{"formula": "bare Mo(110) slab", "case": "surface Mo atom (bonded to 10 Mo, and to 2 C of the adsorbate; 0.1 Å above the adsorbate-free surface's top heavy atom; one of 2 alike) beside intact adsorbed HfCp2Me2, adsorbate coverage of 0.89 per nm²", "xc": "r²SCAN ΔSCF on r²SCAN+rVV10 geometries", "remark": "its lab check passed, but had no case like this; partly dissociated, with a bond stretched by over 18%; at best metastable, as a reacted form is lower", "binding energy of the Mo 3d5/2 photoemission line (zero at the Fermi level, calibrated using one measured line) [eV]": 227.87, "Mo 3d5/2 core-level shift with respect to the substrate line [eV]": -0.02, "Mo 3d5/2 CLS in the initial-state approximation, relative to the substrate peak [eV]": 0.08, "final-state (screening) contribution to the Mo 3d5/2 binding energy shift from the substrate line [eV]": -0.10}